First-principles data

According to r2SCAN, zirconium trisulfide (P21/m) has a me* of 0.75 mₑ.
At the r2SCAN level, Br5Rb2STa (I4mm) (remark: doubtful) shows a me* of 1.34 mₑ.
At the LDA level, BrC7F4N (Pna21) shows a me* of 2.38 mₑ.
At the r2SCAN level, Hf2LiN3 (P-3m1) shows a me* of 0.64 mₑ.
At the GLLB-SC level, 1T-hafnium diselenide (uniaxial [0001] strain of +3%, laterally clamped) shows a me* of 0.50 mₑ.
According to TM, BeCu2GeS4 (Ama2) has a me* of 0.41 mₑ.
At the PBEsol level, CaINSr (R3m) shows a me* of 0.50 mₑ.
At the PBEsol level, BaKSb (F-43m) shows a me* of 0.23 mₑ.
According to r2SCAN+rVV10, Cu2HfMnS4 (I-42m) (+2% biaxial strain parallel to (010), zero out-of-plane strain) has a me* of 1.19 mₑ.
At the PBEsol level, 2H delafossite silver aluminate (applied [0001]–[11-20] shear of +4.5%) shows a me* of 0.49 mₑ.
At the PBEsol level, SrTiV2O8 (P-3m1) (+1.2% biaxial strain in the (11-20) plane) shows a me* of 1.04 mₑ.
At the r2SCAN level, Hg2MgTe5Zn2 (C222) shows a me* of 0.08 mₑ.
According to rev-vdW-DF2, In2Te2S3 (C2/m) (remark: doubtful: the gap is so narrow that the bands may be inverted) has a me* of 0.12 mₑ.
At the PBEsol level, FInO3Se (P-1) shows a me* of 0.71 mₑ.
According to r2SCAN+D3(BJ), La2In2SeS5 (Cm) has a me* of 0.24 mₑ.
At the MGGAC level, OSr2Te (P4/nmm) (under 4 GPa) shows a me* of 0.35 mₑ.
According to r2SCAN, B2O6PbSr (R-3) has a me* of 0.85 mₑ.
According to r2SCAN+rVV10, InAl3P4 (P-4m2) (remark: doubtful) has a me* of 0.33 mₑ.
At the r2SCAN+D3(BJ) level, carbon tetrafluoride phase II (under 6 GPa) shows a me* of 0.65 mₑ.
According to rVV10, C10H9BrClNO2 (P21) (at 2 GPa) has a me* of 3.00 mₑ.
At the LDA level, H6IrLi2Na (P-3m1) shows a me* of 0.55 mₑ.
At the rev-vdW-DF2 level, HP1-silicon disulfide (uniaxially strained by -1.2% along [001]) shows a me* of 0.56 mₑ.
According to HSE06, PbHfN2 (P4/nmm) has a me* of 0.23 mₑ.
At the r2SCAN level, Ce2HfO6 (P-3m1) (-2% uniaxial strain along [0001]) (remark: doubtful) shows a me* of 4.24 mₑ.
According to r2SCAN, As2BaGeSr (P21) (+1.5% isotropic strain within the (001) plane) has a me* of 0.54 mₑ.
At the r2SCAN level, Ta2O5 (C2/m) (-1.5% biaxial strain in the (010) plane) shows a me* of 0.72 mₑ.
According to PBEsol, brannerite-type zinc metavanadate (+3% biaxial strain parallel to (010), zero out-of-plane strain) has a me* of 1.79 mₑ.
According to PBEsol, AgH2O4P (Fdd2) has a me* of 0.48 mₑ.
At the WC level, Na2PbSe4Si (I-42m) (remark: doubtful) shows a me* of 0.55 mₑ.
At the rev-vdW-DF2 level, S4Se6SiSn4 (P3m1) (remark: doubtful: the gap is so narrow that the bands may be inverted) shows a me* of 0.49 mₑ.
According to PBEsol, Mg8SeTe7 (Pmm2) (uniaxially strained by +3% along [010]) has a me* of 0.18 mₑ.
At the LDA level, Fe3HfSb2Ti (R3m) (remark: doubtful) shows a me* of 2.37 mₑ.